Computed values

When the reaction [Ru(H₂O)₆]²⁺ + C₂H₇NO ⇌ [Ru(C₂H₇NO)(H₂O)₄]²⁺ + 2 H₂O in aqueous solution (ligand, in any protonation state: ethanolamine) is calculated with ωB97M-V/C-PCM//B3LYP-D4 with no outer waters (remark: the same calculation in ωB97M-V/SMD missed its lab check), the log K for binding at 25 °C is 13.3.
When the complexation reaction [CdF₂(H₂O)₄] + F⁻ ⇌ [CdF₃(H₂O)₃]⁻ + H₂O in aqueous solution is calculated with PBE0-D3(BJ)/SMD//B3LYP-D4 with 12 explicit outer waters (remark: the same calculation in ωB97M-V/SMD missed its lab check; the method's mean absolute error on like measurements is 2.2 log units), the log K for binding at 25 °C is 1.9.
When the reaction [Cu(H₂O)₆]²⁺ + NH₃ ⇌ [Cu(NH₃)(H₂O)₄]²⁺ + 2 H₂O in aqueous solution is calculated with LC-ωPBE-D3(BJ)/SMD//B3LYP-D4 with no outer waters (remark: the same calculation in ωB97M-V/SMD missed its lab check; the method's mean absolute error on like measurements is 8.8 log units), the log K for binding at 25 °C is 9.8.
We ran LC-ωPBE-D3(BJ)/SMD//B3LYP-D4 with no outer waters on [TeCl₄(H₂O)₂](aq) + Cl⁻(aq) ⇌ [TeCl₅]⁻(aq) + 2 H₂O (remark: the same calculation in ωB97M-V/SMD missed its lab check; the method's mean absolute error on like measurements is 8.8 log units) and found that its log K for binding at 25 °C is 12.3.
We ran LC-ωPBE-D3(BJ)/SMD//B3LYP-D4 with no outer waters on Cl⁻ coordination to aqueous [SnCl₅(H₂O)]⁻ that releases H₂O and forms [SnCl₆]²⁻ (remark: the same calculation in ωB97M-V/SMD missed its lab check; the method's mean absolute error on like measurements is 8.8 log units) and found that its log K for binding at 25 °C is 5.3.
We ran r2SCAN-D4/SMD//B3LYP-D4 with 12 explicit outer waters on the solution-phase equilibrium C₂H₄NO₂⁻ + [Hg(H₂O)₆]²⁺ ⇌ [Hg(C₂H₅NO₂)(OH)(H₂O)]⁺ + 4 H₂O (solvent: water) (ligand, in any protonation state: glycinate) (remark: the same calculation in ωB97M-V/SMD missed its lab check; the method's mean absolute error on like measurements is 1.9 log units) and found that its log K for binding at 25 °C is 9.4.
We ran PBE0-D3(BJ)/SMD//B3LYP-D4 with 12 explicit outer waters on the aqueous equilibrium [PbF3]⁻ + F⁻ + H2O ⇌ [PbF4(H2O)]²⁻ (remark: the same calculation in ωB97M-V/SMD missed its lab check; the method's mean absolute error on like measurements is 2.2 log units) and found that its log K for binding at 25 °C is -3.1.
We ran LC-ωPBE-D3(BJ)/SMD//B3LYP-D4 with no outer waters on the aqueous equilibrium [CoCl5(H2O)]²⁻ + Cl⁻ ⇌ [CoCl6]³⁻ + H2O (remark: the same calculation in ωB97M-V/SMD missed its lab check; the method's mean absolute error on like measurements is 8.8 log units; a closed shell was kept, though an open one is lower; a species may have a lower form) and found that its log K for binding at 25 °C is -6.5.
We ran ωB97M-V/SMD//B3LYP-D4 with no outer waters on the aqueous equilibrium [In(H2O)6]³⁺ + H2PO4⁻ ⇌ [In(H2PO4)(H2O)5]²⁺ + H2O (ligand, in any protonation state: phosphate) (remark: this method missed its lab check; the method's mean absolute error on like measurements is 8.1 log units) and found that its log K for binding at 25 °C is 9.4 and its standard free energy of reaction (ΔG°_r, 25 °C) is -53.9 kJ mol⁻¹.
When [Cu(H₂O)₄]⁺(aq) + Br⁻(aq) ⇌ [CuBr(H₂O)₃](aq) + H₂O is calculated with PBE0-D3(BJ)/SMD//B3LYP-D4 with 12 explicit outer waters (remark: the same calculation in ωB97M-V/SMD missed its lab check; the method's mean absolute error on like measurements is 2.2 log units), the log K for binding at 25 °C is 5.0.
We ran PBE0-D3(BJ)/SMD//B3LYP-D4 with 12 explicit outer waters on the reaction [Mn(H₂O)₆]²⁺ + C₂O₄²⁻ ⇌ [Mn(C₂O₄)(H₂O)₄] + 2 H₂O in aqueous solution (ligand, in any protonation state: oxalate) (remark: the same calculation in ωB97M-V/SMD missed its lab check; the method's mean absolute error on like measurements is 2.2 log units) and found that its log K for binding at 25 °C is 7.4.
When [FeCl₂(H₂O)₄]⁺(aq) + Cl⁻(aq) ⇌ [FeCl₃(H₂O)₃](aq) + H₂O is calculated with r2SCAN-D4/SMD//B3LYP-D4 with 12 explicit outer waters (remark: the same calculation in ωB97M-V/SMD missed its lab check; the method's mean absolute error on like measurements is 1.9 log units), the log K for binding at 25 °C is 1.9.
When the conversion of aqueous [Zn(H₂O)₆]²⁺ to [Zn(CH₃O₃S)(H₂O)₅]⁺ by uptake of CH₃O₃S⁻ and loss of H₂O (ligand, in any protonation state: methanesulfonate) is calculated with LC-ωPBE-D3(BJ)/SMD//B3LYP-D4 with no outer waters (remark: the same calculation in ωB97M-V/SMD missed its lab check; the method's mean absolute error on like measurements is 8.8 log units), the log K for binding at 25 °C is 1.4.
When the solution-phase equilibrium C₅H₁₀NO₂S⁻ + [Ni(H₂O)₆]²⁺ ⇌ [Ni(C₅H₁₀NO₂S)(H₂O)₃]⁺ + 3 H₂O (solvent: water) (ligand, in any protonation state: L-methioninate) is calculated with LC-ωPBE-D3(BJ)/SMD//B3LYP-D4 with no outer waters (remark: the same calculation in ωB97M-V/SMD missed its lab check; the method's mean absolute error on like measurements is 8.8 log units), the log K for binding at 25 °C is 21.9.
We ran r2SCAN-D4/SMD//B3LYP-D4 with no outer waters on the aqueous equilibrium [Bi(H2O)8]³⁺ + C2H4O7P2⁴⁻ ⇌ [Bi(C2H5O7P2)(OH)(H2O)4]⁻ + 3 H2O (ligand, in any protonation state: 1-hydroxyethane-1,1-diphosphonate) (remark: the same calculation in ωB97M-V/SMD missed its lab check; the method's mean absolute error on like measurements is 8.8 log units) and found that its log K for binding at 25 °C is 44.8.
When the aqueous conversion of [Cu(H₂O)₄]⁺ and NH₂OH into [Cu(NH₂OH)(H₂O)₃]⁺ and H₂O (ligand, in any protonation state: hydroxylamine) is calculated with PBE0-D3(BJ)/SMD//B3LYP-D4 with 12 explicit outer waters (remark: the same calculation in ωB97M-V/SMD missed its lab check; the method's mean absolute error on like measurements is 2.2 log units), the log K for binding at 25 °C is 6.3.
When the aqueous equilibrium [Co(NH3)4(H2O)2]²⁺ + NH3 ⇌ [Co(NH3)5(H2O)]²⁺ + H2O is calculated with ωB97M-V/C-PCM//B3LYP-D4 with no outer waters (remark: the same calculation in ωB97M-V/SMD missed its lab check), the log K for binding at 25 °C is 2.4.
When the aqueous equilibrium [Ga(H2O)6]³⁺ + P2O7⁴⁻ ⇌ [Ga(HP2O7)(OH)(H2O)3]⁻ + 2 H2O (ligand, in any protonation state: pyrophosphate) is calculated with r2SCAN-D4/SMD//B3LYP-D4 with no outer waters (remark: the same calculation in ωB97M-V/SMD missed its lab check; the method's mean absolute error on like measurements is 8.8 log units), the log K for binding at 25 °C is 49.1.
When the reaction [Ga(NH₃)(H₂O)₅]³⁺ + NH₃ ⇌ [Ga(NH₃)₂(H₂O)₄]³⁺ + H₂O in aqueous solution is calculated with PBE0-D3(BJ)/SMD//B3LYP-D4 with no outer waters (remark: the same calculation in ωB97M-V/SMD missed its lab check; the method's mean absolute error on like measurements is 8.8 log units), the log K for binding at 25 °C is 8.4.
We ran DLPNO-CCSD(T)/CBS//B3LYP-D4 plus ωB97M-V/SMD solvation with no outer waters on the reaction [Pb(H₂O)₆]²⁺ + C₆H₅N₃ ⇌ [Pb(C₆H₅N₃)(H₂O)₄]²⁺ + 2 H₂O in aqueous solution (ligand, in any protonation state: benzotriazole) (remark: the same calculation in ωB97M-V/SMD missed its lab check; the method's mean absolute error on like measurements is 9.5 log units) and found that its log K for binding at 25 °C is -0.8.
When the reaction [Ni(NO₃)(H₂O)₅]⁺ + NO₃⁻ ⇌ [Ni(NO₃)₂(H₂O)₄] + H₂O in water (ligand, in any protonation state: nitrate) is calculated with r2SCAN-D4/SMD//B3LYP-D4 with 12 explicit outer waters (remark: the same calculation in ωB97M-V/SMD missed its lab check; the method's mean absolute error on like measurements is 1.9 log units), the log K for binding at 25 °C is 2.0.
We ran ωB97M-V/SMD//B3LYP-D4 with 12 explicit outer waters plus a DLPNO-CCSD(T) correction found without them on the aqueous equilibrium [In(H2O)6]³⁺ + H3SiO4⁻ ⇌ [In(H3SiO4)(H2O)5]²⁺ + H2O (ligand, in any protonation state: silicate) (remark: the same calculation in ωB97M-V/SMD missed its lab check; the method's mean absolute error on like measurements is 2.3 log units) and found that its log K for binding at 25 °C is 7.0.
We ran PBE0-D3(BJ)/SMD//B3LYP-D4 with 12 explicit outer waters on the reaction [Fe(H₂O)₆]³⁺ + C₃H₄N₂ ⇌ [Fe(C₃H₄N₂)(H₂O)₅]³⁺ + H₂O in aqueous solution (ligand, in any protonation state: pyrazole) (remark: the same calculation in ωB97M-V/SMD missed its lab check; the method's mean absolute error on like measurements is 2.2 log units) and found that its log K for binding at 25 °C is 2.0.
We ran ωB97M-V/SMD//B3LYP-D4 with 12 explicit outer waters on the aqueous equilibrium [Au(H2O)2]⁺ + NH2OH ⇌ [Au(NH2OH)(H2O)]⁺ + H2O (ligand, in any protonation state: hydroxylamine) (remark: this method missed its lab check; the method's mean absolute error on like measurements is 1.8 log units) and found that its log K for binding at 25 °C is 9.3 and its standard free energy of reaction (ΔG°_r, 25 °C) is -52.9 kJ mol⁻¹.
When the aqueous equilibrium [Fe(NH3)2(H2O)4]²⁺ + NH3 ⇌ [Fe(NH3)3(H2O)3]²⁺ + H2O is calculated with r2SCAN-D4/SMD//B3LYP-D4 with no outer waters (remark: the same calculation in ωB97M-V/SMD missed its lab check; the method's mean absolute error on like measurements is 8.8 log units), the log K for binding at 25 °C is 3.8.
We ran r2SCAN-D4/SMD//B3LYP-D4 with 12 explicit outer waters on the conversion of aqueous [Co(H₂O)₆]²⁺ to [Co(C₂H₂N₃)(H₂O)₅]⁺ by uptake of C₂H₂N₃⁻ and loss of H₂O (ligand, in any protonation state: 1,2,3-triazole) (remark: the same calculation in ωB97M-V/SMD missed its lab check; the method's mean absolute error on like measurements is 1.9 log units) and found that its log K for binding at 25 °C is 6.6.
When [PdCl(H₂O)₃]⁺(aq) + Cl⁻(aq) ⇌ [PdCl₂(H₂O)₂](aq) + H₂O is calculated with r2SCAN-D4/SMD//B3LYP-D4 with 12 explicit outer waters (remark: the same calculation in ωB97M-V/SMD missed its lab check; the method's mean absolute error on like measurements is 1.9 log units), the log K for binding at 25 °C is 3.4.
We ran r2SCAN-D4/SMD//B3LYP-D4 with no outer waters on the reaction [Bi(NH₃)(H₂O)₇]³⁺ + NH₃ ⇌ [Bi(NH₃)₂(H₂O)₆]³⁺ + H₂O in aqueous solution (remark: the same calculation in ωB97M-V/SMD missed its lab check; the method's mean absolute error on like measurements is 8.8 log units) and found that its log K for binding at 25 °C is 4.8.
When the aqueous equilibrium [Fe(H2O)6]²⁺ + C2H4O7P2⁴⁻ ⇌ [Fe(C2H4O7P2)(H2O)4]²⁻ + 2 H2O (ligand, in any protonation state: 1-hydroxyethane-1,1-diphosphonate) is calculated with ωB97M-V/C-PCM//B3LYP-D4 with no outer waters (remark: the same calculation in ωB97M-V/SMD missed its lab check), the log K for binding at 25 °C is 43.1.
We ran ωB97M-V/C-PCM//B3LYP-D4 with no outer waters on the formation of [Ag(C₂H₃N₃)(H₂O)₂]⁺ from [Ag(H₂O)₅]⁺ and C₂H₃N₃ in water with loss of 3 H₂O (ligand, in any protonation state: 1,2,4-triazole) (remark: the same calculation in ωB97M-V/SMD missed its lab check; a structure keeps a stray imaginary mode) and found that its log K for binding at 25 °C is 3.4.
We ran ωB97M-V/C-PCM//B3LYP-D4 with no outer waters on the aqueous equilibrium [Fe(H2O)6]³⁺ + F⁻ ⇌ [FeF(H2O)5]²⁺ + H2O (remark: the same calculation in ωB97M-V/SMD missed its lab check) and found that its log K for binding at 25 °C is 30.8.
We ran ωB97M-V/C-PCM//B3LYP-D4 with no outer waters on the ligand substitution [Al(H₂O)₆]³⁺ + SO₃²⁻ → [Al(HSO₃)(OH)(H₂O)₄]⁺ + H₂O in water (ligand, in any protonation state: sulfite) (remark: the same calculation in ωB97M-V/SMD missed its lab check) and found that its log K for binding at 25 °C is 39.6.